InN [P$\bar{6}$m2] / PBEsol / D(E) averaged from about 0.2 eV below to about 0.2 eV above E$_{F}$ 0.166 states/eV per atom / mean carrier speed at the Fermi energy 4.086 10⁵ m/s / energy relative to wurtzite 540.9 meV/atom
ordered InTe$_{0.5}$S$_{0.5}$ [R$\bar{3}$m] / WC / D(E) averaged from about 0.2 eV below to about 0.2 eV above E$_{F}$ 0.472 states/eV per atom / mean carrier speed at the Fermi energy 7.490 10⁵ m/s